Computed values

Compound, Space group, System, Functional, Remark, Result
dhcp aluminium, P63/mmc, "(0001) in-plane biaxial strain of +2.25%, no out-of-plane cell relaxation", r2SCAN, -, average nearest-neighbor distance ⟨d_NN⟩ 2.851 Å; shortest Al–neighbor distance in the first coordination shell 2.851 Å; largest Al–ligand distance in the first coordination shell 2.881 Å
Co2Pt3Ni2, R3m, -, BEEF-vdW, doubtful: it includes the strain energy of another functional's geometry, formation energy 0.05 eV atom⁻¹
Sn3Si5C8, P3m1, at 1 GPa, SOGGA, -, "near-Fermi-level density of states (DOS, window half-width ≈ 0.4 eV) 0.185 states/eV per atom"
Ti4Co2AgIn4, P2/m, +1.2% biaxial strain in the (001) plane, PBEsol, "doubtful: the average over energy may be far from the value at the Fermi level itself, and can even change the other way", "near-Fermi-level density of states (DOS, window half-width ≈ 0.4 eV) 0.721 states/eV per atom"
Zr2MnS4, Fd-3m, spins alternating (001) planes, r2SCAN, -, magnetization M 0.00 μB/atom
K2TeI2Br2, Fmmm, -, DSH, -, calculated VBM–CBM gap 3.30 eV
Na2ZnSnSe4, I-42m, -, evGW0@r²SCAN, -, calculated VBM–CBM gap 2.98 eV
Mo4SiC2P, P-6m2, -, PBEsol, -, "near-Fermi-level density of states (DOS, window half-width ≈ 0.2 eV) 0.625 states/eV per atom"